Simulation summary

According to SevenNet-0+D3(BJ) (machine-learned potential), RbCl in Pm-3m (+1% biaxial strain in the (111) plane) has an energy relative to the unstrained cell of 0.539 meV/atom and a mean in-plane stress, positive in tension of 0.281 GPa.
According to ADP (force field), hcp Ni in P63/mmc (-2.4% biaxial strain in the (11-20) plane, other dimensions held) has an energy relative to the unstrained cell of 14.48 meV/atom and a mean in-plane stress, positive in tension of -9.225 GPa.
According to PET-OMAD-S (machine-learned potential), θ-Al₂O₃ in C2/m (+2% [001] uniaxial strain, lateral dimensions fixed) has an energy relative to the unstrained cell of 4.395 meV/atom and a uniaxial stress, positive in tension of 7.390 GPa.
According to PET-OMat-S+D3(BJ) (machine-learned potential), ordered CdSe₀.₂Te₀.₈ in I4̄ (ε_[110] = +3%, uniaxial) has an energy relative to the unstrained cell of 2.706 meV/atom and a uniaxial stress, positive in tension of 0.900 GPa.
According to MACE-MPA-0+D3(BJ) (machine-learned potential), ordered W₀.₅Mo₀.₅S₀.₇₅Se₁.₂₅ in P3m1 ((0001) biaxial strain, ε = -1%) has an energy relative to the unstrained cell of 3.197 meV/atom and a mean in-plane stress, positive in tension of -2.675 GPa.
At the SevenNet-l3i5+D3(BJ) (machine-learned potential) level, ordered Al₀.₁₂₅In₀.₁₂₅Ga₀.₇₅P₀.₂₅As₀.₇₅ in Cm (shear strain of +0.75% between the [100] and [010] directions) shows an energy relative to the unstrained cell of 0.129 meV/atom and a shear stress of 0.246 GPa.
At the PET-OMAD-S (machine-learned potential) level, Ru4Cu3Al3 in C2/m (+1.5% biaxial strain in the (001) plane) shows an energy relative to the unstrained cell of 2.640 meV/atom and a mean in-plane stress, positive in tension of 2.242 GPa.
According to DFT-LDA, ordered W₀.₇₅Mo₀.₂₅O₃ in I4mm (ε_[110] = +1%, uniaxial) has an energy relative to the unstrained cell of 0.862 meV/atom and a uniaxial stress, positive in tension of 2.179 GPa.
According to PBE+D3(BJ), Nb₂O₅ in P2₁/m (ε_[100] = +2.4%, uniaxial) has an energy relative to the unstrained cell of 3.163 meV/atom and a uniaxial stress, positive in tension of 3.394 GPa.
At the Stillinger-Weber (force field) level, ordered Zn₀.₅Hg₀.₅Te in R3m ((0001) biaxial strain, ε = +1%) shows an energy relative to the unstrained cell of 1.631 meV/atom and a mean in-plane stress, positive in tension of 0.845 GPa.
At the PET-OMat-S (machine-learned potential) level, Ni2CuZn3 in P4/mmm (-2% biaxial strain in the (110) plane) shows an energy relative to the unstrained cell of 6.267 meV/atom and a mean in-plane stress, positive in tension of -4.298 GPa.
At the PET-OMat-S (machine-learned potential) level, thortveitite-type In₂Si₂O₇ (ε_[100] = +2.4%, uniaxial) shows an energy relative to the unstrained cell of 3.913 meV/atom and a uniaxial stress, positive in tension of 4.169 GPa.
At the PET-MAD-S 1.6+D3(BJ) (machine-learned potential) level, InGaO₃ in R3c ((112̄0) biaxial strain, ε = +3%) shows an energy relative to the unstrained cell of 17.45 meV/atom and a mean in-plane stress, positive in tension of 7.980 GPa.
According to DFT (PBEsol), cubic perovskite KTaO₃ ((001) biaxial strain, ε = -2.4%) has an energy relative to the unstrained cell of 25.85 meV/atom and a mean in-plane stress, positive in tension of -14.03 GPa.
According to SCAN, In3GaSe2S2 in P3m1 (+3% biaxial strain in the (0001) plane) (remark: doubtful: it includes the strain energy of another functional's geometry) has an energy relative to the unstrained cell of 15.01 meV/atom.
According to rigid-ion Morse (force field), Zr₃GeO₈ in Pmmm (ε_[010] = +1%, uniaxial) has an energy relative to the unstrained cell of 1.534 meV/atom and a uniaxial stress, positive in tension of 4.053 GPa.
At the PET-OMAD-S (machine-learned potential) level, Cd2Zn6S7Se in P3m1 (-1.6% biaxial strain in the (0001) plane) shows an energy relative to the unstrained cell of 4.360 meV/atom and a mean in-plane stress, positive in tension of -2.136 GPa.
According to EAM (force field), D022 TaAl₃ (ε_[001] = -1%, uniaxial) has an energy relative to the unstrained cell of 0.234 meV/atom and a uniaxial stress, positive in tension of -0.429 GPa.
According to DFT (PBE), ScAlGa₆O₁₂ in P1 (+1.5% equibiaxial strain in (001), other strain components zero) has an energy relative to the unstrained cell of 5.135 meV/atom and a mean in-plane stress, positive in tension of 4.867 GPa.
At the optB88-vdW level, Li₃NbS₄ in P4̄3m ((001) biaxial strain, ε = +2.25%) shows an energy relative to the unstrained cell of 2.751 meV/atom and a mean in-plane stress, positive in tension of 0.701 GPa.
At the SevenNet-0 (machine-learned potential) level, VPtNi in C2/c ((001) biaxial strain, ε = -1.2%) shows an energy relative to the unstrained cell of 4.208 meV/atom and a mean in-plane stress, positive in tension of -4.476 GPa.
At the SevenNet-0 (machine-learned potential) level, LaRuSi in P4/nmm ((001) biaxial strain, ε = -4.5%) shows an energy relative to the unstrained cell of 37.27 meV/atom and a mean in-plane stress, positive in tension of -6.022 GPa.
At the LAK level, a nanosheet of GeSSe (biaxial strain ε_∥ = +3%) shows an energy relative to the unstrained cell of 21.01 meV/atom and a mean in-plane stress, positive in tension of 2.686 N/m.
According to SevenNet-l3i5 (machine-learned potential), a sheet of CoBr2 (+1.5% biaxial strain in its plane) has an energy relative to the unstrained cell of 2.963 meV/atom and a mean in-plane stress, positive in tension of 0.772 N/m.
At the DFT (PBE) level, CoPd₃Si₄ in Pm ((001) biaxial strain, ε = -2.4%) (remark: doubtful: it includes the strain energy of another functional's geometry) shows an energy relative to the unstrained cell of 23.67 meV/atom.
At the DFT (PBEsol) level, Y2GeO5 in C2/c (-2.4% biaxial strain in the (100) plane) shows an energy relative to the unstrained cell of 6.444 meV/atom and a mean in-plane stress, positive in tension of -2.981 GPa.
At the DFT (PBEsol) level, In₂Ga₃AlP₆ in Cm (+3% [010] uniaxial strain, lateral dimensions fixed) shows an energy relative to the unstrained cell of 7.969 meV/atom and a uniaxial stress, positive in tension of 3.835 GPa.
According to PET-MAD-S 1.6 (machine-learned potential), ordered In₀.₅Ga₀.₂₅Al₀.₂₅Sb in Pmm2 (ε_[010] = -1.5%, uniaxial) has an energy relative to the unstrained cell of 1.411 meV/atom and a uniaxial stress, positive in tension of -0.928 GPa.
According to DFT (PBEsol), Y2Zr2O7 in Fd-3m (-2.4% biaxial strain in the (001) plane, other dimensions held) has an energy relative to the unstrained cell of 20.53 meV/atom and a mean in-plane stress, positive in tension of -11.15 GPa.
According to PET-OMat-S (machine-learned potential), MnFePt₆ in P4/mmm (ε_[110] = +1.5%, uniaxial) has an energy relative to the unstrained cell of 2.028 meV/atom and a uniaxial stress, positive in tension of 2.814 GPa.
At the PET-OMat-S (machine-learned potential) level, ZrTiNbN₃ in P3m1 (shear strain of +3.6% between the [112̄0] and [0001] directions) shows an energy relative to the unstrained cell of 7.505 meV/atom and a shear stress of 6.105 GPa.
At the DFT (PBEsol) level, ordered MgCuSi₀.₅Ge₀.₅O₄ in Imm2 ((100) biaxial strain, ε = +2.4%) (remark: doubtful) shows an energy relative to the unstrained cell of 10.75 meV/atom.